Calculated properties

According to LDA, a nanosheet of cobalt iodide (two layers, parallel, I over a deeper I) has a net spin moment of 0.34 Bohr magnetons per atom.